First-principles data

Within PBE, MgCu2Se2 (space group P-4m2) (remark: without LO-TO splitting) is found to have an ω_max(Γ) of 272 1/cm.
Within CHGNet 0.3.0 (machine-learned potential), CsCl-type RuAl (-1% biaxial strain in the (111) plane) is found to have a lowest q = 0 optical phonon frequency ν_opt (minus sign if imaginary) of 149.3 1/cm.